{"compound": "delafossite PdCoO2", "system": "Nb_{Pd} center, substitution level 1/7", "method": "r²SCAN", "unit cell dimension a [angstrom]": 2.826, "c [angstrom]": 17.97, "average nearest-neighbor distance at the 2-coordinate dopant site [angstrom]": 1.973, "atomic volume change ΔΩ/Ω_0 [%]": 1.239}
{"compound": "AuIn8Bi2", "system": "(100) surface slab, about 8 Å thick, orientation given in the ordered crystal's axes, with tin in place of the outermost indium", "method": "LDA", "theoretical band-gap energy [eV]": 0.00}
{"compound": "trigonal Sc2In3GaN6", "space_group": "P3m1", "method": "HSE12", "theoretical largest gap near E_F [eV]": 2.820, "theoretical energy separation between the highest filled and lowest empty states [eV]": 2.820}
{"compound": "tetragonal perovskite KNbO3", "system": "Ni_{Nb} center, doped with 25% nickel", "method": "DD-r2SCANH", "remark": "doubtful", "net magnetic moment of the simulation cell (spin only) [Bohr magnetons]": 0.500, "maximum local spin moment [Bohr magnetons]": 0.063}